DFT results

| compound | symmetry | theory | DOS within ~0.2 eV of EF [states/eV per atom] |
|---|---|---|---|
| RhZnSi2 | P4/nmm | DFT-LDA | 0.301 |